- tetragonal cesium monosilicide (CsSi) (I4$_{1}$/acd), (100) in-plane biaxial strain of +2.25%: GGA-PBEsol hole mass (harmonic mean over directions) 1.228 m_e, energy relative to the unstrained cell 2.900 meV/atom, mean in-plane stress, positive in tension 0.574 GPa
- rhombohedral ordered Ge$_{0.1}$Si$_{0.9}$ (R3m): GGA-PBE hole mass (harmonic mean over directions) 0.207 m_e
- triclinic sodium orthostannate (Na$_{4}$SnO$_{4}$) (P-1), +2% axial strain along [001] at fixed cross-section: GGA-PBE (remark: doubtful) hole mass (harmonic mean over directions) 7.569 m_e
- rhombohedral sodium bismuth sulfide (NaBiS$_{2}$) (R-3m), (0001) in-plane biaxial strain of +0.8%: DFT-LDA (remark: doubtful) hole mass (harmonic mean over directions) 0.728 m_e
- orthorhombic tridymite (SiO2) (C2221), +3% uniaxial strain along [010], other dimensions held: GGA-PBEsol (remark: doubtful) hole mass (harmonic mean over directions) 3.485 m_e
- rhombohedral ordered Ga$_{0.8}$In$_{0.2}$N (R-3m), (0001) in-plane biaxial strain of -1%: GGA-PBEsol (remark: doubtful) hole mass (harmonic mean over directions) 0.616 m_e
- ZrSiO4 (I-4m2): DFT-LDA hole mass (harmonic mean over directions) 6.915 m_e
- SnSSe, sheet: PBEsol+SOC hole mass (harmonic mean over directions) 0.315 m_e
- monoclinic magnesium cadmium zinc oxide (MgCdZnO$_{3}$) (Cm): GGA-PBEsol (remark: doubtful) hole mass (harmonic mean over directions) 0.513 m_e
- β-mercurous molybdate, uniaxial strain ε = +1.6% along [001]: rev-vdW-DF2 hole mass (harmonic mean over directions) 0.802 m_e
- tetragonal ordered Ba$_{0.5}$Sr$_{0.5}$ZrO$_{3}$ (P4/mmm), uniaxial strain ε = -0.8% along [100]: GGA-PBE (remark: doubtful) hole mass (harmonic mean over directions) 1.192 m_e
- tin selenide (SnSe), isolated sheet, +1% in-plane biaxial strain: GGA-PBE hole mass (harmonic mean over directions) 0.176 m_e, energy relative to the unstrained cell 1.357 meV/atom, mean in-plane stress, positive in tension 0.466 N/m